When the surface step NH3* + F* → NH2* + HF* on an Mo(321) slab carrying 7.2 preadsorbed F atoms per nm² (1.11 nm² surface supercell) is calculated with RPBE//rev-vdW-DF2 (remark: an adsorbed state may be short-lived), the Ea,rev (from separately adsorbed products) is 0.43 eV.